Computed values

- 2×1 reconstruction of the Si₀.₅Ge₀.₅ (100) surface terminated with one hydrogen per dimerized atom, reaction Si-H* + HfCp(NMe2)3 → Si-NMe2* + HfH(C5H5)(NMe2)2 (HfCp(NMe2)3 = (cyclopentadienyl)tris(dimethylamido)hafnium), in-plane cell area 1.22 nm², pressure of the gas 10 Pa: transition-state theory on HSE06-D3(BJ)//r²SCAN+rVV10 (remark: r2SCAN+rVV10 missed its lab check on sticking probabilities; one random arrangement of the alloy; with estimated vibrations) log10(k/s⁻¹) from the adsorbed state at 250 °C 3.1
- a-SiO₂ (4.1 OH/nm²), reaction O-H* + SiH2I2 → O-SiHI2* + H2 at a full inhibitor layer of (dimethylamino)trimethylsilane (bound by SiMe3(NMe2) + H* → SiC3H9* + C2H7N; 2.8 per nm²), in-plane cell area 1.45 nm², pressure of the gas 10 Pa: transition-state theory on rev-vdW-DF2//r²SCAN+rVV10 (remark: not checked against measurements; one patch of a glass that a learned potential made; the slab has a lower form; with estimated vibrations) log10(k/s⁻¹) from the adsorbed state at 400 °C -4.8
- Ru(0001), with a quarter layer of O in hcp hollows (2×2), reaction [C4H9S]* + HfCl4 → Cl* + [C4H9S]HfCl3* at a full inhibitor layer of butanethiol (bound by BuSH → C4H9S* + ½ H2; 5.7 per nm²), less one molecule per cell,, 1.76 nm² cell, gas at 10 Pa: transition-state theory on rev-vdW-DF2//r²SCAN+rVV10 (remark: not checked against measurements; from a constrained structure, not a true saddle; the reference layer relaxed to a lower form; the top may be a constrained point on the way into the layer; with estimated vibrations) log10(k/s⁻¹) from the adsorbed state at 250 °C -7.3
- pristine W(110), reaction W(CO)6 → W(CO)5* + CO* at a full inhibitor layer of butanethiol (bound by BuSH → C4H9S* + ½ H2; 6.1 per nm²), less one molecule per cell,, in-plane cell area 1.48 nm², pressure of the gas 10 Pa: transition-state theory on optB88-vdW//r²SCAN+rVV10 (remark: not checked against measurements; a structure isn't fully relaxed; an upper limit; from a constrained structure, not a true saddle; the reference layer relaxed to a lower form; the top may be a constrained point on the way into the layer; the true top may be higher; with estimated vibrations) log10(k/s⁻¹) from the adsorbed state at 250 °C -16.5
- a-HfO₂ (6.7 OH/nm²), reaction HfCl4 → HfCl3* + Cl* at a full inhibitor layer of imidazole (bound by imidazole + OH* → C3H3N2* + H2O; 3.3 per nm²), in-plane cell area 1.19 nm², pressure of the gas 10 Pa: transition-state theory on rev-vdW-DF2//r²SCAN+rVV10 (remark: not checked against measurements; from a constrained structure, not a true saddle; one patch of a glass that a learned potential made; with estimated vibrations) log10(k/s⁻¹) from the adsorbed state at 250 °C 4.2
- pristine Cu(110), reaction Ru(tmm)(CO)3 → Ru(tmm)(CO)2* + CO* (Ru(tmm)(CO)3 = tricarbonyl(trimethylenemethane)ruthenium), in-plane cell area 1.08 nm², pressure of the gas 10 Pa: transition-state theory on rev-vdW-DF2//r²SCAN+rVV10 (remark: this method missed its lab check on sticking probabilities; a higher saddle may lie on the way; the adsorbed molecule has a nearly broken bond; with estimated vibrations) log10(k/s⁻¹) from the adsorbed state at 250 °C 5.5
- clean TiN (100) facet, reaction RuCpEt(CO)2 → Ru(C5H5)Et(CO)* + CO* (RuCpEt(CO)2 = dicarbonyl(cyclopentadienyl)(ethyl)ruthenium) at a full inhibitor layer of aniline (bound by aniline → C6H6N* + ½ H2; 4.5 per nm²), less one molecule per cell,, in-plane cell area 1.78 nm², pressure of the gas 10 Pa: transition-state theory on rev-vdW-DF2//r²SCAN+rVV10 (remark: not checked against measurements; from a constrained structure, not a true saddle; with estimated vibrations) log10(k/s⁻¹) from the adsorbed state at 250 °C -8.1